DFT results

| Compound | Space group | Method | Result | measured |
|---|---|---|---|---|
| rock-salt SrO | - | DFT (LDA) | NAC-corrected ω_max at Γ 473 cm^-1; ω_LO(Γ) 473 cm^-1 | zone-centre LO phonon = 480 cm⁻¹ (rocksalt) |
| 3R-CuInO₂ | - | r2SCAN, harmonic | NAC-corrected ω_max at Γ 715 cm^-1 | - |
| Mg2Si | Fm-3m | r2SCAN+D3 | NAC-corrected ω_max at Γ 362 cm^-1; ω_LO(Γ) 362 cm^-1 | zone-centre LO phonon = 350 cm⁻¹ (300 K, free-carrier Drude term subtracted, dispersive Fourier reflection spectroscopy) |
| scheelite-type BaMoO₄ | - | DFT-PBEsol | NAC-corrected ω_max at Γ 899 cm^-1 | - |